Relaxed structures from a DFT study of these cases:
- tricarbonyl(1,3-cyclohexadiene)ruthenium adsorbed on bare Co(0001)
- the reaction Ru(chd)(CO)3 → Ru(chd)(CO)2* + CO* (Ru(chd)(CO)3 = tricarbonyl(1,3-cyclohexadiene)ruthenium) on bare Co(0001)
- the reaction Ru(chd)(CO)3 → C9H7O3Ru* + H* (by C-H scission; Ru(chd)(CO)3 = tricarbonyl(1,3-cyclohexadiene)ruthenium) on bare Co(0001)
- the reaction Ru(chd)(CO)3 → Ru(CO)3* + chd* (Ru(chd)(CO)3 = tricarbonyl(1,3-cyclohexadiene)ruthenium) on bare Co(0001)

They can include metastable forms and reference structures, such as a clean host or a free molecule. Learned potentials proposed many of the starting structures, and made any amorphous part.

A slab (C9Co64H8O3Ru, net moment 114 μB), relaxed in r2SCAN+rVV10 with the first 32 atoms held:
85
Lattice="9.8533 0 0 -4.9267 8.5332 0 0 0 27.5" pbc="T T F"
Co 0 1.422 6
Co 2.463 1.422 6
Co 4.927 1.422 6
Co 7.39 1.422 6
Co -1.232 3.556 6
Co 1.232 3.556 6
Co 3.695 3.556 6
Co 6.158 3.556 6
Co -2.463 5.689 6
Co 0 5.689 6
Co 2.463 5.689 6
Co 4.927 5.689 6
Co -3.695 7.822 6
Co -1.232 7.822 6
Co 1.232 7.822 6
Co 3.695 7.822 6
Co 1.232 0.711 8.001
Co 3.695 0.711 8.001
Co 6.158 0.711 8.001
Co 8.622 0.711 8.001
Co 0 2.844 8.001
Co 2.463 2.844 8.001
Co 4.927 2.844 8.001
Co 7.39 2.844 8.001
Co -1.232 4.978 8.001
Co 1.232 4.978 8.001
Co 3.695 4.978 8.001
Co 6.158 4.978 8.001
Co -2.463 7.111 8.001
Co 0 7.111 8.001
Co 2.463 7.111 8.001
Co 4.927 7.111 8.001
Co -1.238 3.556 10.047
Co 3.692 3.563 10.043
Co -2.469 5.695 10.044
Co -1.236 7.827 10.042
Co -0.007 1.412 10.087
Co 2.45 1.416 10.056
Co 4.934 1.427 10.05
Co 7.393 1.422 10.074
Co 1.226 3.569 10.064
Co 6.155 3.563 10.05
Co 0.003 5.688 10.06
Co 2.445 5.697 10.076
Co 4.922 5.709 10.068
Co -3.716 7.827 10.081
Co 1.235 7.833 10.065
Co 3.693 7.822 10.109
Co 2.482 2.843 11.948
Co 1.285 0.725 12.042
Co 3.715 0.708 11.955
Co 6.164 0.715 12.001
Co -0.023 2.872 11.967
Co 4.93 2.853 11.961
Co 7.378 2.861 11.972
Co -1.251 4.983 11.96
Co 1.202 4.95 12.046
Co 3.719 4.975 11.962
Co 6.16 4.991 11.971
Co -2.464 7.11 11.962
Co -0.029 7.114 11.954
Co 8.6 0.741 12.088
Co 2.402 7.094 12.058
Co 4.912 7.108 12.091
C -0.214 0.789 13.612
C 2.172 6.253 13.666
O 0.78 1.298 14.098
H 5.681 0.96 14.267
O 1.663 5.336 14.256
Ru 3.384 7.889 14.373
H 7.496 2.69 14.55
C 4.783 6.684 14.717
C 6.535 0.819 14.936
O 5.582 6.011 15.212
C 7.201 2.081 15.415
H 0.807 7.444 15.617
C 1.608 8.171 15.698
H -0.573 2.359 15.986
H 6.457 2.682 15.951
C 8.755 0.307 16.295
C 8.413 1.78 16.305
C 2.785 7.871 16.439
H 9.722 0.053 16.718
H 2.882 6.95 16.999
H 8.209 2.074 17.341

A slab (C9Co64H8O3Ru, net moment 113.7 μB), relaxed in r2SCAN+rVV10 with the first 32 atoms held:
85
Lattice="9.8533 0 0 -4.9267 8.5332 0 0 0 27.5" pbc="T T F"
Co 0 1.422 6
Co 2.463 1.422 6
Co 4.927 1.422 6
Co 7.39 1.422 6
Co -1.232 3.556 6
Co 1.232 3.556 6
Co 3.695 3.556 6
Co 6.158 3.556 6
Co -2.463 5.689 6
Co 0 5.689 6
Co 2.463 5.689 6
Co 4.927 5.689 6
Co -3.695 7.822 6
Co -1.232 7.822 6
Co 1.232 7.822 6
Co 3.695 7.822 6
Co 1.232 0.711 8.001
Co 3.695 0.711 8.001
Co 6.158 0.711 8.001
Co 8.622 0.711 8.001
Co 0 2.844 8.001
Co 2.463 2.844 8.001
Co 4.927 2.844 8.001
Co 7.39 2.844 8.001
Co -1.232 4.978 8.001
Co 1.232 4.978 8.001
Co 3.695 4.978 8.001
Co 6.158 4.978 8.001
Co -2.463 7.111 8.001
Co 0 7.111 8.001
Co 2.463 7.111 8.001
Co 4.927 7.111 8.001
Co 2.453 1.419 10.031
Co 7.395 1.412 10.036
Co 3.708 3.544 10.047
Co 6.154 3.543 10.049
Co 1.229 3.557 10.04
Co 2.456 5.683 10.035
Co 4.925 5.704 10.043
Co 0.017 1.406 10.066
Co 4.922 1.435 10.061
Co -1.225 3.567 10.055
Co -2.451 5.691 10.064
Co -0.01 5.708 10.11
Co -3.693 7.824 10.124
Co -1.242 7.815 10.092
Co 1.208 7.815 10.061
Co 3.7 7.81 10.056
Co 7.419 2.831 11.941
Co 2.451 2.857 11.941
Co 3.676 4.969 11.941
Co 6.138 4.956 11.921
Co 2.423 7.109 11.949
Co 6.182 0.688 11.962
Co 8.627 0.715 11.953
Co 3.688 0.765 11.968
Co 0.027 2.809 11.963
Co -1.222 4.931 12.047
Co 1.257 4.978 11.972
Co 4.869 7.08 12.039
Co 4.953 2.884 12.057
Co -2.489 7.037 12.121
Co 1.277 0.697 12.152
Co -0.03 7.131 12.164
C -3.716 7.871 13.535
C -1.165 6.381 13.567
C 4.334 1.281 13.655
O 5.036 2.177 14.084
O 5.192 7.346 14.124
O -1.079 5.32 14.178
Ru -1.744 8.292 14.255
H 1.76 1.809 15.687
H 0.382 7.195 15.781
C 2.548 1.102 15.934
C -0.42 7.903 15.974
H 5.776 1.079 16.161
H 4.054 2.6 16.215
C -1.718 7.349 16.213
H -3.805 7.97 16.2
C -2.773 8.291 16.18
H -1.911 6.286 16.268
C 4.906 0.652 16.661
C 3.746 1.658 16.666
H 5.223 0.411 17.683
H 3.433 1.89 17.691

A slab (C9Co64H8O3Ru, net moment 114.6 μB), relaxed in r2SCAN+rVV10 with the first 32 atoms held:
85
Lattice="9.8533 0 0 -4.9267 8.5332 0 0 0 27.5" pbc="T T F"
Co 0 1.422 6
Co 2.463 1.422 6
Co 4.927 1.422 6
Co 7.39 1.422 6
Co -1.232 3.556 6
Co 1.232 3.556 6
Co 3.695 3.556 6
Co 6.158 3.556 6
Co -2.463 5.689 6
Co 0 5.689 6
Co 2.463 5.689 6
Co 4.927 5.689 6
Co -3.695 7.822 6
Co -1.232 7.822 6
Co 1.232 7.822 6
Co 3.695 7.822 6
Co 1.232 0.711 8.001
Co 3.695 0.711 8.001
Co 6.158 0.711 8.001
Co 8.622 0.711 8.001
Co 0 2.844 8.001
Co 2.463 2.844 8.001
Co 4.927 2.844 8.001
Co 7.39 2.844 8.001
Co -1.232 4.978 8.001
Co 1.232 4.978 8.001
Co 3.695 4.978 8.001
Co 6.158 4.978 8.001
Co -2.463 7.111 8.001
Co 0 7.111 8.001
Co 2.463 7.111 8.001
Co 4.927 7.111 8.001
Co -0.005 1.427 10.062
Co 2.459 1.424 10.059
Co 4.923 1.424 10.062
Co 7.386 1.424 10.061
Co -1.233 3.562 10.076
Co 1.226 3.558 10.068
Co 3.691 3.558 10.059
Co 6.153 3.556 10.058
Co -2.463 5.688 10.067
Co -0.007 5.687 10.076
Co 2.457 5.691 10.062
Co 4.922 5.693 10.058
Co -3.701 7.825 10.058
Co -1.234 7.826 10.058
Co 1.228 7.825 10.061
Co 3.69 7.825 10.063
Co 1.231 0.71 11.984
Co 3.693 0.715 11.984
Co 6.154 0.714 11.989
Co 8.617 0.708 11.986
Co 0.001 2.837 11.996
Co 2.469 2.841 11.978
Co 4.922 2.844 11.984
Co 7.38 2.838 11.981
Co -1.247 4.987 12.024
Co 1.239 4.981 11.995
Co 3.696 4.979 11.984
Co 6.144 4.979 11.973
Co -2.472 7.124 11.973
Co 0.001 7.122 11.981
Co 2.464 7.117 11.986
Co 4.922 7.114 11.99
H 0.182 2.826 14.21
H 1.35 4.801 14.219
H 6.742 4.609 14.572
H -1.819 6.808 14.572
C -2.066 4.648 14.866
C -1.344 5.875 14.866
C 0.076 3.328 15.201
C 0.852 4.648 15.205
C -1.388 3.544 15.481
C -0.051 5.822 15.483
H 7.877 2.644 15.634
H 0.448 6.774 15.635
H 0.494 2.618 15.917
H 1.67 4.626 15.929
Ru -1.619 5.211 16.949
C 6.6 4.556 17.705
C -1.843 6.954 17.712
O 5.629 4.135 18.14
O -1.951 8.006 18.149
C -0.414 4.508 18.247
O 0.353 4.063 18.969

A slab (C9Co64H8O3Ru, net moment 114.6 μB), relaxed in r2SCAN+rVV10 with the first 32 atoms held:
85
Lattice="9.8533 0 0 -4.9267 8.5332 0 0 0 27.5" pbc="T T F"
Co 0 1.422 6
Co 2.463 1.422 6
Co 4.927 1.422 6
Co 7.39 1.422 6
Co -1.232 3.556 6
Co 1.232 3.556 6
Co 3.695 3.556 6
Co 6.158 3.556 6
Co -2.463 5.689 6
Co 0 5.689 6
Co 2.463 5.689 6
Co 4.927 5.689 6
Co -3.695 7.822 6
Co -1.232 7.822 6
Co 1.232 7.822 6
Co 3.695 7.822 6
Co 1.232 0.711 8.001
Co 3.695 0.711 8.001
Co 6.158 0.711 8.001
Co 8.622 0.711 8.001
Co 0 2.844 8.001
Co 2.463 2.844 8.001
Co 4.927 2.844 8.001
Co 7.39 2.844 8.001
Co -1.232 4.978 8.001
Co 1.232 4.978 8.001
Co 3.695 4.978 8.001
Co 6.158 4.978 8.001
Co -2.463 7.111 8.001
Co 0 7.111 8.001
Co 2.463 7.111 8.001
Co 4.927 7.111 8.001
Co -0.005 1.431 10.068
Co 2.461 1.425 10.057
Co 4.922 1.425 10.061
Co 7.383 1.425 10.058
Co -1.231 3.558 10.076
Co 1.222 3.559 10.076
Co 3.691 3.559 10.06
Co 6.154 3.559 10.06
Co -2.467 5.689 10.061
Co -0.004 5.691 10.068
Co 2.458 5.689 10.062
Co 4.922 5.691 10.063
Co -3.7 7.823 10.058
Co -1.236 7.825 10.059
Co 1.228 7.825 10.059
Co 3.692 7.823 10.058
Co 1.235 0.704 11.973
Co 3.695 0.713 11.983
Co 6.152 0.713 11.983
Co 8.611 0.704 11.973
Co -0.003 2.832 12.026
Co 2.471 2.845 11.98
Co 4.923 2.846 11.988
Co 7.376 2.845 11.98
Co -1.242 4.987 11.994
Co 1.234 4.988 11.995
Co 3.696 4.982 11.986
Co 6.15 4.982 11.986
Co -2.468 7.116 11.983
Co -0.004 7.123 11.979
Co 2.461 7.116 11.984
Co 4.923 7.111 11.989
H 1.14 5.131 14.244
H -1.155 5.129 14.256
H 1.28 1.376 14.537
H 8.582 1.371 14.545
C -0.709 2.251 14.847
C 0.716 2.253 14.843
C -0.769 4.76 15.233
C 0.764 4.763 15.226
C -1.317 3.38 15.488
C 1.323 3.387 15.478
H 2.397 3.336 15.627
H 7.463 3.322 15.645
H -1.162 5.46 15.973
H 1.162 5.467 15.96
Ru 0.012 2.308 16.928
C 1.411 1.226 17.666
C 8.488 1.199 17.667
O 2.268 0.595 18.085
O 7.644 0.551 18.087
C 0.005 3.677 18.254
O 0.003 4.548 18.995

A slab (C9Co64H8O3Ru, net moment 113.7 μB), relaxed in r2SCAN+rVV10 with the first 32 atoms held:
85
Lattice="9.8533 0 0 -4.9267 8.5332 0 0 0 27.5" pbc="T T F"
Co 0 1.422 6
Co 2.463 1.422 6
Co 4.927 1.422 6
Co 7.39 1.422 6
Co -1.232 3.556 6
Co 1.232 3.556 6
Co 3.695 3.556 6
Co 6.158 3.556 6
Co -2.463 5.689 6
Co 0 5.689 6
Co 2.463 5.689 6
Co 4.927 5.689 6
Co -3.695 7.822 6
Co -1.232 7.822 6
Co 1.232 7.822 6
Co 3.695 7.822 6
Co 1.232 0.711 8.001
Co 3.695 0.711 8.001
Co 6.158 0.711 8.001
Co 8.622 0.711 8.001
Co 0 2.844 8.001
Co 2.463 2.844 8.001
Co 4.927 2.844 8.001
Co 7.39 2.844 8.001
Co -1.232 4.978 8.001
Co 1.232 4.978 8.001
Co 3.695 4.978 8.001
Co 6.158 4.978 8.001
Co -2.463 7.111 8.001
Co 0 7.111 8.001
Co 2.463 7.111 8.001
Co 4.927 7.111 8.001
Co 7.371 1.434 10.05
Co 6.149 3.575 10.037
Co -0.006 5.697 10.041
Co 2.451 5.694 10.038
Co -1.247 7.83 10.037
Co 3.71 7.822 10.044
Co 0.003 1.442 10.056
Co 2.446 1.428 10.084
Co 4.927 1.423 10.066
Co 1.236 3.549 10.109
Co -1.223 3.563 10.056
Co 3.672 3.552 10.055
Co -2.472 5.721 10.07
Co 4.916 5.708 10.061
Co -3.696 7.83 10.126
Co 1.23 7.85 10.051
Co 8.593 0.713 11.921
Co 7.386 2.877 11.948
Co 0.003 7.096 11.936
Co 2.455 7.1 11.939
Co 3.733 0.688 11.984
Co 6.19 0.715 12.05
Co -0.044 2.875 12.044
Co 4.915 2.884 11.959
Co -1.253 5.019 11.962
Co 1.242 5.004 11.976
Co 3.677 4.952 11.952
Co 6.162 4.982 11.961
Co 1.174 0.735 12.09
Co 2.478 2.817 12.139
Co 4.877 7.086 12.053
Co -2.454 7.156 12.151
C 4.513 0.782 13.635
C 1.326 2.329 13.606
C -3.628 7.806 13.563
O 0.402 2.963 14.112
O 5.311 7.2 14.125
O 5.593 0.819 14.18
Ru 2.527 0.819 14.282
H 4.389 2.44 15.739
H 0.158 0.328 15.793
H 2.239 3.721 15.942
C 1.116 0.784 16.021
C 3.441 1.965 15.974
C 3.48 0.563 16.229
H -2.788 7.363 16.249
C -2.707 8.442 16.221
H 4.408 0.006 16.259
H 0.233 2.685 16.468
C 2.395 2.853 16.588
C 1.084 2.087 16.784
H 2.775 3.243 17.54
H 0.934 1.848 17.844

A slab (C9Co64H8O3Ru, net moment 114.6 μB), relaxed in r2SCAN+rVV10 with the first 32 atoms held:
85
Lattice="9.8533 0 0 -4.9267 8.5332 0 0 0 27.5" pbc="T T F"
Co 0 1.422 6
Co 2.463 1.422 6
Co 4.927 1.422 6
Co 7.39 1.422 6
Co -1.232 3.556 6
Co 1.232 3.556 6
Co 3.695 3.556 6
Co 6.158 3.556 6
Co -2.463 5.689 6
Co 0 5.689 6
Co 2.463 5.689 6
Co 4.927 5.689 6
Co -3.695 7.822 6
Co -1.232 7.822 6
Co 1.232 7.822 6
Co 3.695 7.822 6
Co 1.232 0.711 8.001
Co 3.695 0.711 8.001
Co 6.158 0.711 8.001
Co 8.622 0.711 8.001
Co 0 2.844 8.001
Co 2.463 2.844 8.001
Co 4.927 2.844 8.001
Co 7.39 2.844 8.001
Co -1.232 4.978 8.001
Co 1.232 4.978 8.001
Co 3.695 4.978 8.001
Co 6.158 4.978 8.001
Co -2.463 7.111 8.001
Co 0 7.111 8.001
Co 2.463 7.111 8.001
Co 4.927 7.111 8.001
Co -0.003 1.425 10.059
Co 2.458 1.423 10.058
Co 4.925 1.429 10.076
Co 7.385 1.425 10.068
Co -1.238 3.558 10.062
Co 1.227 3.559 10.058
Co 3.696 3.555 10.067
Co 6.152 3.554 10.077
Co -2.467 5.691 10.061
Co -0.004 5.692 10.062
Co 2.458 5.691 10.058
Co 4.924 5.693 10.057
Co -3.698 7.825 10.062
Co -1.235 7.824 10.061
Co 1.226 7.827 10.062
Co 3.691 7.824 10.059
Co 1.228 0.711 11.985
Co 3.685 0.705 11.981
Co 6.159 0.703 11.996
Co 8.627 0.708 11.978
Co 0.001 2.846 11.983
Co 2.449 2.846 11.974
Co 7.398 2.846 11.997
Co 4.911 2.853 12.023
Co -1.231 4.983 11.985
Co 1.227 4.981 11.99
Co 3.686 4.991 11.971
Co 6.16 4.99 11.981
Co -2.467 7.113 11.989
Co -0.005 7.108 11.986
Co 2.462 7.11 11.984
Co 4.925 7.116 11.984
H 6.326 0.702 14.235
H 7.516 2.663 14.201
H 3.061 2.54 14.588
H 4.383 4.72 14.555
C 4.107 2.568 14.877
C 4.846 3.785 14.857
C 6.233 1.221 15.217
C 7.027 2.531 15.195
C 4.773 1.463 15.503
C 6.143 3.72 15.467
H 6.658 4.667 15.602
H 4.173 0.573 15.672
H 6.645 0.519 15.944
H 7.853 2.507 15.908
Ru 4.577 3.153 16.949
C 2.932 2.543 17.721
C 4.389 4.911 17.688
O 4.305 5.974 18.103
O 1.953 2.15 18.163
C 5.775 2.441 18.249
O 6.535 1.986 18.972

A slab (C9Co64H8O3Ru, net moment 114.4 μB), relaxed in r2SCAN+rVV10 with the first 32 atoms held:
85
Lattice="9.8533 0 0 -4.9267 8.5332 0 0 0 27.5" pbc="T T F"
Co 0 1.422 6
Co 2.463 1.422 6
Co 4.927 1.422 6
Co 7.39 1.422 6
Co -1.232 3.556 6
Co 1.232 3.556 6
Co 3.695 3.556 6
Co 6.158 3.556 6
Co -2.463 5.689 6
Co 0 5.689 6
Co 2.463 5.689 6
Co 4.927 5.689 6
Co -3.695 7.822 6
Co -1.232 7.822 6
Co 1.232 7.822 6
Co 3.695 7.822 6
Co 1.232 0.711 8.001
Co 3.695 0.711 8.001
Co 6.158 0.711 8.001
Co 8.622 0.711 8.001
Co 0 2.844 8.001
Co 2.463 2.844 8.001
Co 4.927 2.844 8.001
Co 7.39 2.844 8.001
Co -1.232 4.978 8.001
Co 1.232 4.978 8.001
Co 3.695 4.978 8.001
Co 6.158 4.978 8.001
Co -2.463 7.111 8.001
Co 0 7.111 8.001
Co 2.463 7.111 8.001
Co 4.927 7.111 8.001
Co 2.462 1.415 10.046
Co 1.229 3.556 10.045
Co 3.712 3.561 10.041
Co -2.453 5.695 10.034
Co 0.005 5.694 10.048
Co 2.452 5.678 10.028
Co -1.23 7.822 10.027
Co 0.001 1.422 10.07
Co 4.958 1.425 10.096
Co 7.374 1.44 10.131
Co -1.257 3.541 10.073
Co 6.174 3.565 10.074
Co 4.921 5.712 10.062
Co -3.711 7.835 10.073
Co 3.691 7.827 10.069
Co 1.233 7.866 10.077
Co 3.714 0.683 11.937
Co 2.483 2.852 11.931
Co 6.168 5.031 11.934
Co 2.414 7.037 11.94
Co -2.457 7.105 11.94
Co 1.287 0.732 12.028
Co 8.642 0.731 12.025
Co -0.034 2.873 11.989
Co 4.928 2.868 11.992
Co -1.242 4.983 11.99
Co 1.215 4.962 12.001
Co 3.688 4.993 11.965
Co -0.008 7.119 11.956
Co 4.917 7.098 12.073
Co 7.361 2.85 12.152
Co 6.205 0.657 12.332
H -0.015 4.27 12.989
C -0.122 0.491 13.569
H 4.941 3.004 13.802
C 5.868 2.361 13.889
O 0.883 0.919 14.119
C 7.08 3.047 14.214
Ru 3.185 7.858 14.17
C 5.597 1.016 14.345
H 6.981 4.127 14.316
H 4.55 0.73 14.411
C 2.068 6.328 14.511
H -0.781 2.564 14.938
O 1.511 5.446 15.005
C 8.026 2.437 15.225
C 6.481 0.425 15.326
C 4.435 7.092 15.328
C 7.721 1.013 15.628
O 5.223 6.596 16.001
H 1.131 8.218 15.992
H 7.923 3.033 16.146
H 8.193 0.708 16.555

A slab (C9Co64H8O3Ru, net moment 113.8 μB), relaxed in r2SCAN+rVV10 with the first 32 atoms held:
85
Lattice="9.8533 0 0 -4.9267 8.5332 0 0 0 27.5" pbc="T T F"
Co 0 1.422 6
Co 2.463 1.422 6
Co 4.927 1.422 6
Co 7.39 1.422 6
Co -1.232 3.556 6
Co 1.232 3.556 6
Co 3.695 3.556 6
Co 6.158 3.556 6
Co -2.463 5.689 6
Co 0 5.689 6
Co 2.463 5.689 6
Co 4.927 5.689 6
Co -3.695 7.822 6
Co -1.232 7.822 6
Co 1.232 7.822 6
Co 3.695 7.822 6
Co 1.232 0.711 8.001
Co 3.695 0.711 8.001
Co 6.158 0.711 8.001
Co 8.622 0.711 8.001
Co 0 2.844 8.001
Co 2.463 2.844 8.001
Co 4.927 2.844 8.001
Co 7.39 2.844 8.001
Co -1.232 4.978 8.001
Co 1.232 4.978 8.001
Co 3.695 4.978 8.001
Co 6.158 4.978 8.001
Co -2.463 7.111 8.001
Co 0 7.111 8.001
Co 2.463 7.111 8.001
Co 4.927 7.111 8.001
Co 7.392 1.422 10.038
Co 1.225 3.551 10.042
Co -0.007 1.423 10.051
Co 2.468 1.412 10.074
Co 4.911 1.411 10.075
Co -1.241 3.569 10.071
Co 3.694 3.561 10.054
Co 6.144 3.553 10.052
Co -2.457 5.679 10.063
Co -0.017 5.686 10.074
Co 2.46 5.692 10.052
Co 4.924 5.702 10.063
Co -3.716 7.818 10.063
Co -1.232 7.836 10.084
Co 1.224 7.819 10.052
Co 3.696 7.811 10.08
Co 1.216 0.728 11.975
Co 6.17 0.716 11.976
Co 8.611 0.718 11.976
Co -0.004 2.844 11.963
Co 4.931 2.831 11.991
Co 7.382 2.837 11.967
Co 2.461 2.872 11.968
Co 1.259 4.969 11.957
Co 3.687 4.975 11.974
Co 6.147 4.963 11.963
Co -2.476 7.11 11.952
Co 0.007 7.088 12.033
Co 2.45 7.12 11.992
Co 3.654 0.746 12.132
Co -1.241 4.968 12.064
Co 4.926 7.102 12.113
C -0.489 6.594 13.819
C 5.168 6.984 13.828
C 3.173 0.799 14.018
Ru 0.056 8.482 14.124
O -0.893 5.603 14.355
H 8.385 0.754 14.519
O 2.297 1.212 14.694
H 7.03 2.601 14.749
H 2.465 7.045 14.889
O 5.323 6.909 14.971
C 1.948 7.941 15.223
C 7.725 0.641 15.388
C 5.392 1.545 15.619
C 6.858 1.892 15.568
H 4.706 2.388 15.602
C 0.803 7.745 16.045
H 8.392 0.494 16.247
C 4.934 0.362 16.269
H 0.479 6.766 16.378
H 7.127 2.426 16.488
H 3.98 0.3 16.779

A slab (C9Co64H8O3Ru, net moment 114.4 μB), relaxed in r2SCAN+rVV10 with the first 32 atoms held:
85
Lattice="9.8533 0 0 -4.9267 8.5332 0 0 0 27.5" pbc="T T F"
Co 0 1.422 6
Co 2.463 1.422 6
Co 4.927 1.422 6
Co 7.39 1.422 6
Co -1.232 3.555 6
Co 1.232 3.555 6
Co 3.695 3.555 6
Co 6.158 3.555 6
Co -2.463 5.689 6
Co 0 5.689 6
Co 2.463 5.689 6
Co 4.927 5.689 6
Co -3.695 7.822 6
Co -1.232 7.822 6
Co 1.232 7.822 6
Co 3.695 7.822 6
Co 1.232 0.711 8.001
Co 3.695 0.711 8.001
Co 6.158 0.711 8.001
Co 8.622 0.711 8.001
Co 0 2.844 8.001
Co 2.463 2.844 8.001
Co 4.927 2.844 8.001
Co 7.39 2.844 8.001
Co -1.232 4.978 8.001
Co 1.232 4.978 8.001
Co 3.695 4.978 8.001
Co 6.158 4.978 8.001
Co -2.463 7.111 8.001
Co 0 7.111 8.001
Co 2.463 7.111 8.001
Co 4.927 7.111 8.001
Co 7.383 1.43 10.034
Co 6.142 3.55 10.049
Co 3.698 3.558 10.048
Co -2.468 5.699 10.041
Co 1.237 7.829 10.032
Co 0.006 1.44 10.058
Co 2.486 1.428 10.117
Co 4.913 1.406 10.107
Co -1.242 3.567 10.06
Co 1.223 3.564 10.08
Co 0.001 5.684 10.06
Co 2.44 5.681 10.066
Co 4.92 5.705 10.065
Co -3.711 7.829 10.07
Co 3.709 7.824 10.051
Co -1.249 7.858 10.063
Co 8.599 0.736 11.94
Co 6.169 4.959 11.95
Co -0.038 7.142 11.945
Co 1.218 0.7 11.986
Co 6.173 0.702 12
Co 4.907 2.812 11.997
Co 7.38 2.842 11.962
Co -0.014 2.855 12.001
Co 2.413 2.907 12.018
Co -1.249 5.001 11.978
Co 3.692 4.962 11.964
Co -2.451 7.111 11.965
Co 2.511 7.106 11.968
Co 1.18 5.044 12.116
Co 4.94 7.083 12.052
Co 3.688 0.714 12.291
C 3.166 7.074 13.761
H 0.96 0.411 13.851
C 1.674 3.412 13.897
C 3.125 3.392 13.863
C 3.8 2.123 14.095
H 3.676 4.306 14.118
H 1.286 4.426 14.095
Ru 1.276 7.383 14.118
C 3.065 0.929 14.295
O 4.244 6.989 14.299
H 4.845 2.161 14.391
C 1.582 0.972 14.6
H 3.61 0.101 14.739
H -0.072 2.358 14.66
C 1.015 2.374 14.793
C 6.439 0.333 15.207
H 1.391 0.366 15.492
C 0.83 6.32 15.605
H 1.194 2.698 15.827
O 6.657 1.246 15.879
O 0.601 5.645 16.51

A slab (C9Co64H8O3Ru, net moment 114.4 μB), relaxed in r2SCAN+rVV10 with the first 32 atoms held:
85
Lattice="9.8533 0 0 -4.9267 8.5332 0 0 0 27.5" pbc="T T F"
Co 0 1.422 6
Co 2.463 1.422 6
Co 4.927 1.422 6
Co 7.39 1.422 6
Co -1.232 3.556 6
Co 1.232 3.556 6
Co 3.695 3.556 6
Co 6.158 3.556 6
Co -2.463 5.689 6
Co 0 5.689 6
Co 2.463 5.689 6
Co 4.927 5.689 6
Co -3.695 7.822 6
Co -1.232 7.822 6
Co 1.232 7.822 6
Co 3.695 7.822 6
Co 1.232 0.711 8.001
Co 3.695 0.711 8.001
Co 6.158 0.711 8.001
Co 8.622 0.711 8.001
Co 0 2.844 8.001
Co 2.463 2.844 8.001
Co 4.927 2.844 8.001
Co 7.39 2.844 8.001
Co -1.232 4.978 8.001
Co 1.232 4.978 8.001
Co 3.695 4.978 8.001
Co 6.158 4.978 8.001
Co -2.463 7.111 8.001
Co 0 7.111 8.001
Co 2.463 7.111 8.001
Co 4.927 7.111 8.001
Co 4.908 1.423 10.043
Co 7.399 1.413 10.042
Co 6.153 3.554 10.038
Co -2.468 5.69 10.03
Co 2.448 5.669 10.032
Co 4.921 5.694 10.038
Co 3.696 7.841 10.039
Co 2.446 1.427 10.109
Co 1.216 3.548 10.099
Co 3.663 3.538 10.067
Co -1.222 3.552 10.067
Co 0.007 5.694 10.07
Co -3.696 7.846 10.072
Co -1.229 7.831 10.06
Co 1.231 7.828 10.066
Co 0.02 1.433 10.153
Co 7.369 2.842 11.945
Co 4.926 2.868 11.947
Co -1.257 5.012 11.949
Co 3.723 4.976 11.945
Co 2.513 7.044 11.935
Co -2.461 7.087 11.944
Co 3.711 0.697 12.016
Co 8.579 0.671 12.036
Co 6.128 0.768 11.978
Co 1.236 5.008 12.04
Co 6.154 4.98 11.965
Co -0.005 7.113 12.021
Co 4.928 7.112 11.968
Co -0.055 2.881 12.095
Co 2.453 2.855 12.099
Co 1.227 0.647 12.155
H -0.815 2.752 13.71
C 2.507 1.325 13.923
C 1.328 3.5 13.95
Ru 1.6 7.933 14.018
H 3.449 0.774 14.085
C 2.562 2.766 14.077
C 1.27 0.637 14.205
H 1.409 4.556 14.228
C 0.054 2.831 14.456
H 3.456 3.236 14.474
H -3.552 8.132 14.511
C 6.413 1.079 14.886
C 0.197 7.082 14.927
C 3.041 7.063 14.9
C 0.276 1.434 15.012
H 9.175 0.91 15.091
H -0.413 3.495 15.19
O 6.372 2.074 15.467
O -0.641 6.559 15.524
O 3.901 6.568 15.486
H 0.678 1.522 16.032

A slab (C9Co64H8O3Ru, net moment 113.9 μB), relaxed in r2SCAN+rVV10 with the first 32 atoms held:
85
Lattice="9.8533 0 0 -4.9267 8.5332 0 0 0 27.5" pbc="T T F"
Co 0 1.422 6
Co 2.463 1.422 6
Co 4.927 1.422 6
Co 7.39 1.422 6
Co -1.232 3.556 6
Co 1.232 3.556 6
Co 3.695 3.556 6
Co 6.158 3.556 6
Co -2.463 5.689 6
Co 0 5.689 6
Co 2.463 5.689 6
Co 4.927 5.689 6
Co -3.695 7.822 6
Co -1.232 7.822 6
Co 1.232 7.822 6
Co 3.695 7.822 6
Co 1.232 0.711 8.001
Co 3.695 0.711 8.001
Co 6.158 0.711 8.001
Co 8.622 0.711 8.001
Co 0 2.844 8.001
Co 2.463 2.844 8.001
Co 4.927 2.844 8.001
Co 7.39 2.844 8.001
Co -1.232 4.978 8.001
Co 1.232 4.978 8.001
Co 3.695 4.978 8.001
Co 6.158 4.978 8.001
Co -2.463 7.111 8.001
Co 0 7.111 8.001
Co 2.463 7.111 8.001
Co 4.927 7.111 8.001
Co 7.388 1.418 10.049
Co 1.221 3.554 10.037
Co 3.696 3.556 10.047
Co 6.149 3.558 10.05
Co 2.463 5.691 10.044
Co 0.001 1.411 10.064
Co 2.447 1.412 10.073
Co 4.926 1.417 10.059
Co -1.244 3.567 10.067
Co -2.454 5.689 10.073
Co -0.019 5.684 10.076
Co 4.929 5.704 10.055
Co -3.71 7.824 10.091
Co -1.229 7.831 10.07
Co 1.226 7.825 10.066
Co 3.698 7.811 10.07
Co 6.138 0.705 12.025
Co 8.603 0.722 11.973
Co 3.681 0.759 12.026
Co -0.005 2.843 11.952
Co 4.936 2.841 11.977
Co 7.379 2.826 11.967
Co 2.471 2.891 11.956
Co 1.27 4.968 11.952
Co 3.698 4.978 11.968
Co 6.157 4.975 11.961
Co -2.466 7.108 11.983
Co 0.028 7.07 12.037
Co 2.445 7.12 11.986
Co 1.219 0.739 12.067
Co -1.239 4.945 12.074
Co 4.912 7.095 12.096
C 2.919 0.624 13.79
C -0.465 6.417 13.761
C 4.618 7.185 13.806
Ru -0.249 8.37 14.142
O 1.86 0.933 14.273
O -0.744 5.364 14.274
H 5.528 2.494 14.936
O 4.42 7.247 14.944
H 7.134 0.623 15.315
C 5.168 1.609 15.455
C 6.098 0.549 15.625
H 3.272 2.439 15.97
H 1.222 6.947 16.111
C 0.617 7.844 16.056
C -0.798 7.853 16.23
C 4.043 1.822 16.434
H -1.28 6.887 16.351
H 2.381 0.449 16.707
C 3.453 0.485 16.906
H 4.429 2.402 17.282
H 3.571 0.368 17.991
